First-principles data

Ga₂PAs (No. 164) / PBEsol / cell volume per atom 17.8 Å^3/atom
magnesium lanthanum oxide MgLa₂O₄ (No. 64) / HSE06 / cell volume per atom 13.7 Å^3/atom
intermetallic Cd₂AuZn₃ (No. 166) / PET-OMat-S (machine-learned potential) (remark: without LO-TO splitting) / highest optical phonon frequency at Γ 248 cm^-1
Mg3N2 (P-3m1), +3% biaxial strain in the (11-20) plane, other dimensions held / r2SCAN / conduction-band effective mass 0.18 m₀
Ag₂MgSiTe₄ (No. 121) / PBEsol / calculated band gap E_g 0.55 eV
intermetallic Y₄Ir₃Au (No. 123), uniaxially strained by +3% along [100] / PBEsol / electronic DOS in a window of about ±0.2 eV centered on the Fermi energy 0.467 states/eV per atom / strain-induced change in total energy 2.449 meV per atom / stress along the uniaxial loading direction (positive for tension) 1.362 GPa
intermetallic TaW₂Co (No. 225) / HSE06 (remark: not the ground state) / calculated band gap E_g 0.00 eV
AlScCdSe₂Te₂ (No. 5) / PBEsol / formation energy -0.73 eV atom⁻¹
anosovite-type tritantalum pentanitride, +3% axial strain along [100] at fixed cross-section / PBEsol (remark: doubtful) / orientationally averaged effective hole mass (harmonic average) 0.560 m₀
intermetallic TaW₆Ru (No. 123) / HSE06 / K_0 314 GPa
intermetallic CeZnIn (No. 194) / HSE06 / net magnetic moment μ 0.49 Bohr magnetons per atom
dimanganese diphosphate (No. 14) / SCAN / orientationally averaged effective hole mass (harmonic average) 1.610 m₀ / highest spin magnetic moment among all atomic sites 4.590 μ_B
Sc2InP (R-3m) / MACE-MPA-0 (machine-learned potential) / K_0 68 GPa
potassium nickel rhodium chloride KNiRhCl₆ (No. 162) / PET-OMat-S (machine-learned potential) / maximum zone-centre vibrational frequency of the computational cell 297.4 cm^-1 / energy relative to the P312 ordering 64.18 meV per atom
intermetallic FeCo₂Pd (No. 123) / MACE-MPA-0 (machine-learned potential) / K_0 177 GPa
Mn3PtPdNi7 (Fmmm) / PET-OMat-S (machine-learned potential) / cell volume per atom 12.1 Å^3/atom